compound & symmetry & case & functional & remark & enthalpy of formation [eV/atom] & observed \\
\hline
rhombohedral perovskite GaLaO3 & - & - & revPBE & doubtful: it includes the strain energy of another functional's geometry & -2.5 & - \\
tetragonal W3MoS12 & P4 & - & r²SCAN & - & -0.4 & - \\
orthorhombic PbPd3Te4 & Pmmm & - & GGA-PBE & - & -0.2 & - \\
orthorhombic B4N3Sb & Pmm2 & - & r²SCAN & doubtful: it includes the strain energy of another functional's geometry & 0.1 & - \\
tetragonal Ge2Sn & I4/mmm & - & rev-vdW-DF2 & - & 0.2 & - \\
Fe2Si & P63/mmc & - & DFT-LDA & doubtful: it includes the strain energy of another functional's geometry & -0.4 & Fe2Si (phase not stated): formation enthalpy -77.9 kJ/mol, or -0.269 eV/atom \\
TiNbCu6 & Pmm2 & - & PET-OMAD-S (machine-learned potential) & - & 0.0 & - \\
Hf2ZrNbS8 & P-4m2 & - & GGA-PBEsol & - & -1.2 & - \\
cubic PbTiO3 & Pm-3m & Pmmm prior to relaxation & TPSS & - & -2.4 & PbTiO3 (P4mm): formation enthalpy -1195 kJ/mol (298 K) \\
MgS & P63mc & - & PET-OMat-S (machine-learned potential) & - & -1.4 & MgS (rock-salt, Fm-3m): formation enthalpy -351 kJ/mol (298 K) \\
tetragonal Cd6S5Se & P-4m2 & - & PBE+D3(BJ) & - & -0.7 & - \\
trigonal BAlAsSb & P3m1 & - & DFT-LDA & - & 0.3 & - \\
monoclinic GeNb3C3Sn & Pm & - & GGA-PBEsol & - & 0.4 & - \\
trigonal ScTaInC & P3m1 & P3m1 chemical order, 17% hetero-pairs & RPBE & doubtful: it includes the strain energy of another functional's geometry & -0.5 & - \\
In3Ga2AlP6 & Cm & - & MACE-MPA-0 (machine-learned potential) & - & -0.3 & - \\
rhombohedral Cd2SbBr & R-3m & - & GGA-PBE & - & -0.3 & - \\
hexagonal Ti2P4S & P-6m2 & - & PW91 & - & -0.2 & - \\
trigonal ZrTa2C3 & P-3m1 & - & rev-vdW-DF2 & doubtful: it includes the strain energy of another functional's geometry & -0.8 & - \\
HfTiSi2O8 & I-4m2 & - & GGA-PBE & - & -2.9 & - \\
monoclinic ZrTa3Si4 & Pm & - & RPBE & - & -0.5 & - \\
AgCu3InBi & P-6m2 & - & GGA-PBE & - & 0.3 & - \\
tetragonal Mn2PtNi9 & P4/mmm & - & PET-OMat-S (machine-learned potential) & - & -0.1 & - \\
tetragonal Ti2NbRu3 & P4/mmm & - & RPBE & doubtful: it includes the strain energy of another functional's geometry & -0.5 & - \\
ilmenite-type ZnGeO3 & R-3 & - & MACE-MPA-0 (machine-learned potential) & - & -1.7 & - \\
hexagonal SnGe & P63/mmc & - & GGA-PBEsol & doubtful: it relaxed to a cell whose proportions differ from the given one's by over 8% & 0.1 & - \\
orthorhombic CoAgGaSb & Pmn21 & - & GGA-PBEsol & doubtful: it includes the strain energy of another functional's geometry & 0.0 & - \\
monoclinic Fe4Ir2PtNi & C2/m & - & LAK & doubtful: it includes the strain energy of another functional's geometry & -0.2 & - \\
monoclinic In3GaSe4 & Cm & - & PBE+D3(BJ) & - & -0.5 & - \\
monoclinic RbLaMn4As4 & C2/m & - & WC & doubtful: it includes the strain energy of another functional's geometry & -0.5 & - \\
trigonal Zn4S3Se & P3m1 & - & DFT-LDA & - & -0.9 & - \\
rhombohedral Y2InHf2N5 & R-3m & - & GGA-PBE & - & -1.4 & - \\
HfSiCSn & P3m1 & - & PET-OMat-S (machine-learned potential) & - & 0.4 & - \\